Computed values

Compound & System & Functional & Remark & Thermodynamic threshold (T = 0 K) [eV] \\
\hline
gas-phase ion-pair formation e⁻ + Sc(iPr)Cl2 → ScCl2⁻ + iPr⁺ + e⁻ & - & r2SCAN-D4//ωB97X-D3(BJ) & not checked against measurements & 8.61 \\
the gas-phase dissociative ionization e⁻ + LaH(iPr)2 → La(iPr)2 + H⁺ + 2 e⁻ & - & ωB97M-V//ωB97X-D3(BJ) & not checked against measurements & 16.54 \\
gas-phase dissociative ionization e⁻ + AlMe2(NC4H8) → AlMe2 + NC4H8⁺ (rearranged) + 2 e⁻ & ligand: pyrrolidino & CCSD(T)//ωB97X-D3(BJ) & not checked against measurements & 9.34 \\
gas-phase dissociative ionization e⁻ + BMe2(OPh) → BMe(OPh)⁺ + CH3 + 2 e⁻ & - & PBE0-D3(BJ)//ωB97X-D3(BJ) & not checked against measurements & 10.09 \\
gas-phase dissociative electron attachment e⁻ + Mn(MeCp)(CO) → Mn(CO) + MeCp⁻ & - & CCSD(T)//ωB97X-D3(BJ) & not checked against measurements; spin-contaminated; a ligand is only loosely held, with no true bond & 1.27 \\
the gas-phase ion-pair formation e⁻ + NbF5(PMe3) → NbF4(PMe3)⁺ + F⁻ + e⁻ & - & r2SCAN-D4//ωB97X-D3(BJ) & not checked against measurements & 8.66 \\
gas-phase ion-pair formation e⁻ + Mn(OH)(hfac) → Mn(hfac)⁺ + OH⁻ + e⁻ & hfac: hexafluoroacetylacetonato & ωB97M-V//ωB97X-D3(BJ) & not checked against measurements & 9.67 \\
gas-phase ion-pair formation e⁻ + Nb(SiMe3)Cl4 → NbCl4⁻ + SiMe3⁺ + e⁻ & - & ωB97M-V//ωB97X-D3(BJ) & not checked against measurements & 4.97 \\
gas-phase dissociative ionization e⁻ + Fe(dmbd)(CO)3 → Fe(dmbd)(CO)2 + CO⁺ + 2 e⁻ & dmbd: 2,3-dimethylbutadiene & ωB97M-V//ωB97X-D3(BJ) & not checked against measurements; the double hybrid and the other functionals disagree; a ground state's spin is unsure & 15.81 \\
the gas-phase dissociative electron attachment e⁻ + LaCl3(OMe2) → LaCl2(OMe2)⁻ + Cl & - & CCSD(T)//ωB97X-D3(BJ) & not checked against measurements; spin-contaminated & 4.75 \\
gas-phase ion-pair formation e⁻ + Co(vtms)(CO)(NO) → Co(vtms)(CO)⁺ + NO⁻ + e⁻ & vtms: vinyltrimethylsilane & PBE0-D3(BJ)//ωB97X-D3(BJ) & not checked against measurements & 7.81 \\
gas-phase dissociative electron attachment e⁻ + La(NH2)(OiPr)2 → La(OiPr)2⁻ + NH2 & - & ωB97M-V//ωB97X-D3(BJ) & not checked against measurements & 3.26 \\